[LC-ωPBE-D3(BJ)/SMD//B3LYP-D4] Sn–O bond cleavage in Sn(CH3)(OH)2-OSn(OH)2CH3 (tin-oxo photoresist cluster model) by HBr in aqueous solution, explicit solvation by 3 extra waters, 1 molar etchant in preassociated form, bond from metal to entering group formed first (remark: this method missed its lab check; rough, as its top isn't a saddle; the metal has fewer neighbors than in many solids, so may react far more easily than its film; the metal may hold too few waters; ωB97M-V's barriers on metals are below measured ones; forms with a further bridge, which can be much lower, were left out): Gibbs energy barrier at 25 °C (largest rise from the reactants or any minimum reached first) = 45.1 kJ/mol, log10 of the Eyring rate per bond in s⁻¹ (25 °C, 1 mol/L of preassociated etchant) = 4.9
[LAK] Hg (P6/mmm), r2SCAN-relaxed structure (remark: the lattice has imaginary phonons at 295 K in one or more functionals): mean Fermi velocity = 11.4 ×10⁵ m/s
[RPBE] C at the Σ11 (113)[1-10] symmetric tilt grain boundary in bcc Mo, solute coverage of one atom per 0.99 nm² (remark: only its sign in r2SCAN was checked against measurements): Rice-Wang change in the work of separation per solute atom (negative if embrittling) (solute left where the cleavage finds it) = 0.80 eV
[PBEsol (partly with r²SCAN force constants) + T-matrix and Boltzmann transport] cubic GaAs, Si_{i}, q = +2, no scattering by free electrons or holes (remark: the same calculation in r2SCAN missed its lab check on dopants that give free carriers; the defect's scattering is probably a little low; from a small supercell, whose images affect the defect strongly): lattice thermal conductivity at 300 K (1e17 defects/cm³) = 35.9 W/(m K), lattice thermal conductivity at 300 K (1e18 defects/cm³) = 35.7 W/(m K), lattice thermal conductivity at 300 K (1e19 defects/cm³) = 33.5 W/(m K), lattice thermal conductivity at 300 K (1e20 defects/cm³) = 24.1 W/(m K), lattice thermal conductivity at 300 K (1e21 defects/cm³) = 12.3 W/(m K)
[HSE06 (relaxed in HSE06)] fluorine interstitial defect in amorphous In-Ga-Zn oxide of metal composition In:Ga:Zn = 1:3:2, EF − E_CBM = 0, Δμ = 0 with respect to ½F2 (remark: a learned potential made the glass; not checked against measurements): standard deviation over sites of the formation energy (charge -1) = 0.20 eV
[transition-state theory on RPBE//r²SCAN+rVV10] Si(111) with one H bonded to every outermost Si atom, etch step (*Si)SiF3 + H2O2(g) → *Si(OH) + SiF3(OH)(g) (H2O2 breaking the last Si-Si back bond; once the site has reacted with 2 HF), cell area 1.15 nm² (remark: r2SCAN+rVV10 missed its lab check on barriers; a lower path may exist): log10 of the rate of crossing the barrier in s⁻¹ (from the gas at 1 Torr, per free site, 25 °C) = -15.2, log10 of the rate of crossing the barrier in s⁻¹ (from the gas at 1 Torr, per free site, 250 °C) = -7.9, log10 of the rate of crossing the barrier in s⁻¹ (from the gas at 1 Torr, per free site, 600 °C) = -3.7
[optB88-vdW//rev-vdW-DF2] RuCl(CO)3* + AlH3Cl* → RuHCl(CO)3* + AlH2Cl* on Ru(0001) (remark: the same calculation in rev-vdW-DF2 missed its lab check; only an estimate, as no saddle converged): activation barrier from the separately adsorbed reactants = 1.09 eV
[PBE0-D3(BJ)//ωB97X-D3(BJ)] gas-phase reaction Al(CH3CH(CH3)O)(CH3)2 + Si(OH)(OSiH3)3 → Al(CH3)2(OH) + Si(OSiH3)3(OCH(CH3)2), second reactant: a molecular model of a lone silanol; surface modeled: silica (remark: not checked against measurements): reaction enthalpy at 298 K = -8.0 kJ/mol
[transition-state theory on optB88-vdW//r²SCAN+rVV10] clean TiN (100) facet, tricarbonyl(cycloheptatriene)molybdenum adsorbed on a full inhibitor layer of butylphosphonic acid (bound by BuPO3H2 → PC4H10O3* + ½ H2; 5.6 per nm²), less one molecule per cell,, surface cell area 1.78 nm², p = 10 Pa (remark: not checked against measurements; its electronic state is in doubt; with estimated vibrations): log10 of the equilibrium fractional coverage by the intact molecule, ignoring reactions (250 °C) = -7.8
[r²SCAN ΔSCF on r²SCAN+rVV10 geometries] (101) face of alpha-cristobalite SiO2 carrying 4.9 hydroxyls per square nanometre as single silanols, C atom (in C6H16NSi; bonded to 3 H and C; one of 2 alike) of the adsorbed product of the step O-H* + SiMe3(NEt2) → O-SiMe2(NEt2)* + CH4, adsorption density 0.61 nm⁻² (remark: its lab check passed, but had no case like this; the product may have lower forms): core-level C 1s binding energy (from the vacuum level of the adsorbate-free surface, calibrated to one measured line) = 290.33 eV
[PBEsol at r²SCAN's lattice] 4H-SiC (P63mc), interstitial H next to interstitial N, 4H polytype, charge +1, Cs symmetry: bond length H-C (at the defect) = 1.112 Å, bond length N-C (at the defect) = 1.355 Å
[r²SCAN+rVV10] clean Rh(111) surface, F atom (bonded to Ti) of intact adsorbed TiF4, adsorption density 1.01 nm⁻²: bond length F-Ti = 1.76 Å, height above the adsorbate-free surface's top heavy atom = 3.5 Å